Calculated properties

| compound | symmetry | system | functional | remark | result |
|---|---|---|---|---|---|
| CsKAuAs | P2₁/m | under 2 GPa pressure | GGA-PBEsol | doubtful | one-third of the trace of the high-frequency dielectric tensor 8.259; orientationally averaged refractive index in the long-wavelength limit 2.874 |
| MgAg2TiSe4 | I-4 | - | r²SCAN+D3(BJ)-ATM | - | one-third of the trace of the high-frequency dielectric tensor 7.320; orientationally averaged refractive index in the long-wavelength limit 2.705 |
| K₂SnH₆ | P3̄m1 | - | GGA-PBEsol | doubtful | one-third of the trace of the high-frequency dielectric tensor 3.888; orientationally averaged refractive index in the long-wavelength limit 1.972 |
| CuAg₂C₃N₃SeS₂ | Cm | - | r2SCAN meta-GGA | - | one-third of the trace of the high-frequency dielectric tensor 3.744; orientationally averaged refractive index in the long-wavelength limit 1.935 |
| NaAgPbCdCl₆ | R3 | - | SOGGA | - | one-third of the trace of the high-frequency dielectric tensor 3.885; orientationally averaged refractive index in the long-wavelength limit 1.971; refractive index difference ne − no -0.007 |
| Ag₂AlBTeSe₃ | P1 | - | GGA-PBEsol | doubtful | one-third of the trace of the high-frequency dielectric tensor 9.127; orientationally averaged refractive index in the long-wavelength limit 3.021 |
| TaNb3N4O4 | P1 | - | r²SCAN+D3(BJ)-ATM | - | one-third of the trace of the high-frequency dielectric tensor 9.033; orientationally averaged refractive index in the long-wavelength limit 3.006 |
| Al₂PSb | Pmc2₁ | - | r2SCAN meta-GGA | doubtful | one-third of the trace of the high-frequency dielectric tensor 9.000; orientationally averaged refractive index in the long-wavelength limit 3.000 |
| LuNbO4 | C2/m | - | r²SCAN+D3(BJ)-ATM | - | one-third of the trace of the high-frequency dielectric tensor 4.055; orientationally averaged refractive index in the long-wavelength limit 2.014 |
| AlVO4 | Cmcm | - | GAM | - | one-third of the trace of the high-frequency dielectric tensor 4.041; orientationally averaged refractive index in the long-wavelength limit 2.010 |
| GaAlBAs₃ | Imm2 | - | GGA-PBEsol | doubtful | one-third of the trace of the high-frequency dielectric tensor 12.22; mean κ_lat (T = 300 K) 29.67 W/mK; average lattice thermal conductivity of the isotopically pure crystal at 300 K 30.36 W/mK; orientationally averaged refractive index in the long-wavelength limit 3.496 |
| ScSb₂Se₄Br | C2/m | - | r²SCAN+D3(BJ)-ATM | - | one-third of the trace of the high-frequency dielectric tensor 9.197; orientationally averaged refractive index in the long-wavelength limit 3.033 |
| Rb₂I₂Br₃Cl | R3m | - | r2SCAN meta-GGA | - | one-third of the trace of the high-frequency dielectric tensor 3.453; orientationally averaged refractive index in the long-wavelength limit 1.858; refractive index difference ne − no 0.583 |
| Ba3Sr3P3ICl2 | Cm | - | GGA-PBEsol | doubtful | one-third of the trace of the high-frequency dielectric tensor 5.863; orientationally averaged refractive index in the long-wavelength limit 2.421 |
| Rb₂SeCl₄IBr | I4mm | -1.2% (110) biaxial strain | r²SCAN+D3(BJ)-ATM | - | one-third of the trace of the high-frequency dielectric tensor 3.927; orientationally averaged refractive index in the long-wavelength limit 1.982 |
| Na₂ScO₆Cl | R3̄ | - | GGA-PBEsol | doubtful | one-third of the trace of the high-frequency dielectric tensor 4.964; orientationally averaged refractive index in the long-wavelength limit 2.228 |